We ran r2SCAN+SOC on the (001) surface plane of tetragonal Nb2Sn (I4/mmm) (18.1 Å film) and found that its work function is 3.62 eV.

When the (100) surface of CaNiAsN (P4/nmm) (5.5 Å film) is calculated with r²SCAN, the work function is 3.17 eV.

We ran r²SCAN on a (110) slab of GaSnBi (about 12 Å thick, with Al for the outermost Ga) and found that its work function is 4.06 eV.

We ran BLYP on the (010) surface plane of orthorhombic ScHf3Pt2 (Pmc2_1) (8.1 Å film) and found that its work function is 3.36 eV.

When a (11-20) slab of ZnSnSbBi (about 9 Å thick (on the ordered crystal's own axes)) is calculated with r²SCAN, the work function is 4.41 eV.

We ran r²SCAN on the (10-11) surface of Nb3N2 (R-3c) (6.5 Å film) and found that its work function is 3.27 eV.

When the (001) surface plane of orthorhombic Sr2Au (Pnnm) (4.5 Å film) is calculated with r2SCAN+SOC, the work function is 2.79 eV.

When the (100) surface of Sc2Cr2CSi2 (C2/m) (4.2 Å film) is calculated with HSE12s (remark: doubtful), the work function is 3.65 eV.

When the (100) surface plane of tetragonal Pd6SnTe2 (I4mm) (6.0 Å film) is calculated with r²SCAN, the work function is 4.69 eV.

When a (11-20) slab of NbPtCu (about 9 Å thick, with Ni for the outermost Cu) is calculated with PBEsol, the work function is 4.78 eV.

When the (101) surface plane of tetragonal Al8Si (I4/mmm) (3.6 Å film) is calculated with HSE12, the work function is 4.54 eV.

When the (100) surface plane of tetragonal TaIr2Cu (I4/mmm) (7.9 Å film) is calculated with HSE06, the work function is 4.72 eV.

When the (110) surface of YCuP (I41md) (6.9 Å film) is calculated with PBEsol, the work function is 3.43 eV.

When the (11-20) surface plane of trigonal Ru2RhCo3 (P3m1) (3.9 Å film) is calculated with PBEsol, the work function is 4.57 eV.

We ran HSE06 on Br substituting for Se in a sheet of Zr2VSe6 (1 in 24) (remark: doubtful: the run may have ended in a false, metastable or unconverged electronic or spin state) and found that its work function is 6.07 eV.

When the (101) surface plane of tetragonal ZnIn8 (I4/mmm) (8.2 Å film) is calculated with mBEEF, the work function is 4.08 eV.

We ran WC on the (110) surface plane of monoclinic Zr2CoGe (P2_1/m) (9.0 Å film) and found that its work function is 4.18 eV.

When the (100) surface plane of tetragonal Fe2Al (I4/mmm) (7.2 Å film) is calculated with HSE06, the work function is 3.58 eV.

We ran HSE06 on the (001) surface of Ru6Al5P (Immm) (6.3 Å film) and found that its work function is 4.71 eV.

When the (100) surface plane of tetragonal BaMg2Si2 (I4/mmm) (9.2 Å film) is calculated with PBEsol, the work function is 3.19 eV.

We ran HSE06 on the (001) surface plane of orthorhombic TiV5W6 (Immm) (13.0 Å film) and found that its work function is 5.03 eV.

We ran r2SCAN+SOC on the (010) surface plane of monoclinic TaNbMoP3 (Cm) (6.5 Å film) and found that its work function is 4.26 eV.

When the (11-20) surface plane of hexagonal AuInBi (P6_3mc) (9.0 Å film) is calculated with HSE06 (remark: doubtful), the work function is 3.81 eV.

We ran BEEF-vdW on the (10-10) surface plane of hexagonal Mg6PtGa2 (P-62m) (13.4 Å film) and found that its work function is 3.97 eV.

When the (11-20) surface plane of rhombohedral BaLa2Pt (R-3m) (10.6 Å film) is calculated with r2SCAN+SOC, the work function is 2.63 eV.

When a (001) slab of scandium monogermanide (about 10 Å thick, with Y for the outermost Sc) is calculated with HSE06, the work function is 2.64 eV.

We ran vdW-DF3-opt1 on the (10-10) surface plane of hexagonal Ta2Ni3Zn (P6_3/mmc) (12.6 Å film) and found that its work function is 4.60 eV.

We ran r²SCAN on a (110) slab of Zr3Ti2Zn (about 9 Å thick, with V for the outermost Ti) and found that its work function is 3.96 eV.

When the (100) surface plane of tetragonal BaAu2Sn2 (P4/nmm) (9.5 Å film) is calculated with LDA, the work function is 3.63 eV.

When the (001) surface of AgInSn3 (C2/m) (11.6 Å film) is calculated with r2SCAN+SOC, the work function is 4.11 eV.

We ran LDA on a neutral S vacancy in a sheet of HfTiSSe3 (36-atom cell) and found that its work function is 5.44 eV.

When the (110) surface plane of cubic BaSrPt (F-43m) (21.0 Å film) is calculated with r2SCAN+SOC (remark: doubtful), the work function is 2.35 eV.